Simulation summary

HSE06 predicts that the (10$\bar{1}$0) facet of KRhSe$_{2}$ (space group P$\bar{3}$m1) (6.6 Å film) has a CBM depth below vacuum of 3.88 eV.
r2SCAN gives the (010) facet of CuCd$_{2}$GaS$_{4}$ (space group Cm) (9.7 Å film) a CBM depth below vacuum of 3.98 eV.
rVV10 gives a two-dimensional crystal of AsP (space group R$\bar{3}$m) (1 layer) (remark: doubtful) a CBM depth below vacuum of 3.82 eV.
r2SCAN predicts that the (11$\bar{2}$0) facet of ordered Mg$_{0.5}$Zn$_{0.5}$S (space group P3m1) (9.7 Å film) has a CBM depth below vacuum of 2.97 eV.
LDA predicts that the (100) facet of PbSn$_{2}$S$_{2}$Se (space group Cmc2$_{1}$) (11.3 Å film) has a CBM depth below vacuum of 3.96 eV.
PBEsol+D3(BJ) gives a sheet of CdBr2 a CBM depth below vacuum of 3.35 eV.
r2SCAN gives a slab cut parallel to the (100) plane of KAuBr$_{3}$ (about 11 Å thick (on the ordered crystal's own axes)) a CBM depth below vacuum of 5.07 eV.
PBEsol predicts that the (100) facet of ordered Rb$_{0.5}$Li$_{0.5}$Cl (space group Cmcm) (4.1 Å film) has a CBM depth below vacuum of 1.80 eV.